Q: What does AM05 give for Pb3ZrTiSnO9 (Cm) (remark: doubtful: it includes the strain energy of another functional's geometry)?
A: The energy relative to the composition-weighted average of Pb3Ti2SnO9 and Pb3Zr2SnO9 in their Cm forms is 1.591 meV/atom.